PBEsol on HSE06 geometries run on wurtzite ZnO (P63mc), Al on Zn's site next to a vacancy of Zn, charge 0, spin 1/2, about C1 symmetry, nucleus: Zn with 4 O at 1.93 to 2.00 Å, 2.0 Å from the atom with the most spin (remark: the isotropic part lacks core polarization) finished: a_iso(⁶⁷Zn) = -13.3 MHz, b(⁶⁷Zn) (hyperfine convention A∥ = a + 2b) = -1.71 MHz
PBEsol ΔSCF on r2SCAN+rVV10 geometries run on 0.25 ML O(hcp)/Ru(0001)-(2×2), F atom (in a molecule with no bond to the surface; bonded to Cl; F-Cl 1.67 Å) of intact adsorbed ClF3, adsorbed at an areal density of 0.99/nm² (remark: its lab check passed, but had no case like this; partly dissociated, with a bond stretched by over 18%; at best metastable, as a reacted form is lower; a charge-transfer final state, so the main line may lie higher) finished: F 1s binding energy (referenced to the Fermi level, calibrated to one measured line) = 683.69 eV
r2SCAN ΔSCF run on amorphous In-Zn oxide (In:Zn = 1:2), random atom, defect-free (remark: not checked against measurements; a learned potential made the glass) finished: Zn 2p BE shift vs. the defect-free film's Zn mean (lowest of 4 sites) = -0.12 eV, Zn 2p core-level shift (CLS) from the mean Zn 2p BE of the defect-free film, maximum across 4 sites = 0.66 eV, dispersion (1 s.d.) of zinc 2p core-level shifts among 4 sites = 0.34 eV
r2SCAN-D4/SMD//B3LYP-D4 run on the aqueous cleavage of the Ge-H bond of Ge(GeH3)F2-H (a cluster model of germanium) by F⁻, 3 further explicit waters, etchant at 1 mol/L, an alternative to the lowest path found, associative path (remark: this method missed its lab check; rough, as a constrained structure stands in for a saddle; ωB97M-V's barriers for Ge and SiGe are far above those from measured etch rates) finished: activation free energy at 25 °C (largest rise from the reactants or any earlier minimum) = 110.8 kJ/mol
DFT-r2SCAN run on amorphous In-Ga oxide (In:Ga = 3:1), O atom (bonded to 2 In and 1 Ga; to 3 In and 1 Ga without the defect; 2.60 Å from the defect) at an O vacancy holding one H (charge +1; as H on metal; the missing O was bonded to 2 In and 1 Ga; nearest metals Ga at 1.8 Å, In at 2.6 Å, In at 2.6 Å, Ga at 2.9 Å and In at 3.6 Å) (remark: such values missed their lab check; a learned potential made the glass) finished: ¹⁷O quadrupole coupling C_Q (eQV_zz/h) = 4.19 MHz, asymmetry η_Q of the quadrupole coupling tensor = 0.35
DFT (LDA) run on Hf0.5Zr0.5O2:Ga (Pca2₁, 6.25% cation-site substitution, 1.56% of O sites vacant for charge balance), -1% biaxially strained (001) film, disorder represented by a single Hf15Zr15Ga2O63 SQS, concerted polarization flip along the tetragonal pathway (remark: not checked against measurements) finished: polarisation switching barrier = 48.5 meV per formula unit, relative energy of the reversed state (initial state = 0, dopants not redistributed) = 39.2 meV per formula unit, spontaneous polarization P_s (half the switched charge along c) = 50.8 μC/cm²
RPBE-D3//r2SCAN+rVV10 run on HfCl4 adsorbed on bare Ge(100), with buckled dimers (p(2×2)), coverage 0.78 per nm², intact (remark: the same calculation in r2SCAN+rVV10 missed its lab check) finished: adsorption energy E_ads (negative = exothermic) = -0.80 eV
r2SCAN-D4//ωB97X-D3(BJ) run on gas-phase formation of CH3OSi(OCH3)(SiH3)OCH3 and SiH3OCH3 from Si(OCH3)4 and Si2H6 by silylation (remark: not checked against measurements) finished: molar reaction enthalpy Δ_rH at T = 298 K = 48.6 kJ/mol
r2SCAN ΔSCF on r2SCAN+rVV10 geometries run on bare amorphous Al2O3, surface Al atom (bonded to 3 O, and to S of the adsorbate; 0.2 Å below the adsorbate-free surface's top heavy atom) beside intact adsorbed H2S, coverage 0.90 per nm² (remark: its lab check passed, but had no case like this; one small patch, and a learned potential made the glass; at best metastable, as a reacted form is lower) finished: Al 2p3/2 chemical shift referenced to the substrate's own Al 2p3/2 line = -0.56 eV, Al 2p3/2 XPS shift due to initial-state effects, measured from the substrate's own peak = -0.79 eV, final-state contribution to the Al 2p3/2 core-level shift relative to the substrate peak = 0.23 eV
optB88-vdW//r2SCAN+rVV10 run on amorphous TiO2 with 4.1 OH per nm², reaction [C4H9O3P]H* + MoO2Cl2 → [C4H9O3P]MoO2Cl* + HCl at a full inhibitor layer of butylphosphonic acid (bound by BuPO3H2 + OH* → PC4H10O3* + H2O; 3.4 per nm²), 1.46 nm² cell (remark: not checked against measurements; a chelated product may be lower; one patch of a glass that a learned potential made; the separated products may be too high) finished: reaction energy between isolated reactants and isolated products = 0.26 eV
RPBE//rev-vdW-DF2 run on SiHOCH(CH2N(CH3)2)(CH3) adsorbed on Ni(111) (remark: the same calculation in rev-vdW-DF2 missed its lab check) finished: formation energy w.r.t. CH4(g), NH3(g), H2O(g), SiH4(g) and H2(g) = 4.72 eV
B2GP-PLYP-D3(BJ)//ωB97X-D3(BJ) run on electron attachment to an isolated BCl2(OH) molecule with dissociation into neutral BCl2 and the OH⁻ anion (remark: not checked against measurements) finished: thermochemical threshold at 0 K = 4.50 eV
DFT-HSE06 run on zinc-blende boron arsenide, P in an interstitial position (P(i)) (remark: a lower state may be missing; a charge may not be stable; this method missed its lab check) finished: charge-state transition level (0/+1) referenced to the VBM = 0.69 eV, charge-state transition level (0/+1) under the CBM = 1.14 eV
optB88-vdW//rev-vdW-DF2 run on Ta(NH)Cl2* → Ta(NH)Cl* + Cl* on the N-terminated ε-TaN(10-11) surface (remark: this method puts whole depositions too far uphill) finished: reaction energy for separately adsorbed reactants and products = -0.13 eV
r2SCAN-D4//ωB97X-D3(BJ) run on gaseous GaI, name: gallium monoiodide (remark: not checked against measurements) finished: adiabatic electron affinity = 0.61 eV
r2SCAN+rVV10 run on wurtzite AlN co-doped with Mg (8.33% of cation sites) and Ti (8.33% of cation sites), σ = 0, Al40Mg4Ti4N48 SQS (one configuration), lowest path found for P reversal of 48 f.u., no constraint on the path finished: transition-state cell volume normalized per cation site = 21.74 Å³, lattice parameter ratio c/a of the transition-state structure = 1.595, calculated band-gap energy (at the transition state) = 2.25 eV